{"formula": "self-trapped-hole peroxide state (q = +2) in a-In-Ga-Zn-O with In:Ga:Zn = 3:1:1", "case": "on atoms up to a few Å from a valence-band-edge O atom initially bound to Zn at 1.88 and 1.97 Å and to In at 2.09 Å, Fermi energy at the conduction band edge, with respect to the perfect film", "xc": "DD-PBE0", "remark": "a learned potential made the glass; not checked against measurements, and a related check on crystals missed; one site in one model", "charged-state formation energy (q = +2) [eV]": 3.89}
{"formula": "amorphous In-Ga-Zn oxide (In:Ga:Zn = 2:2:1)", "case": "Zn atom (bonded to 4 O; 2.97 Å from the defect) at interstitial H (charge -1; as H on metal; nearest metals In at 1.9 Å, In at 1.9 Å, Zn at 3.0 Å, Ga at 3.3 Å and In at 3.4 Å)", "xc": "HSE06 on r²SCAN geometries", "remark": "such values missed their lab check; a learned potential made the glass; usually not the lowest form at this charge", "C_Q (e²qQ/h) of ⁶⁷Zn [MHz]": -27.7}
{"formula": "amorphous InGaZnO4 (cooled at 270 K/ps)", "case": "O atom (neighbours Ga at 1.82 Å (which has 4 O), In at 2.11 Å (5 O), In at 2.12 Å (4 O); 2.46 Å from the defect) at an O vacancy holding one H (charge 0; as H on metal; the missing O was bonded to 1 In, 1 Ga and 1 Zn; nearest metals Zn at 1.7 Å, In at 2.1 Å, Ga at 2.5 Å, Zn at 3.2 Å and Zn at 3.5 Å)", "xc": "LAK on r²SCAN geometries", "remark": "a learned potential made the glass; this form is never the stable one in HSE06", "s contribution to the local spin moment in the PAW sphere [electrons]": 0.004, "p contribution to the atom's net spin in its projector augmented-wave (PAW) sphere [electrons]": 0.057}
{"formula": "gaseous MoBr2(CO)3", "case": "name: dibromotricarbonylmolybdenum", "xc": "r²SCAN-D4//ωB97X-D3(BJ)", "remark": "not checked against measurements", "VDE (anion) [eV]": 3.78}